Calculations on cubic Ra2VNbO6 (Fm-3m, no. 225) with DFT-r2SCAN (remark: not the ground state) yield a density of states within about 0.4 eV of the Fermi energy of 0.226 states/eV per atom, a near-EF spin polarization of 99.54 % and a max. atomic spin moment ms of 1.607 μB.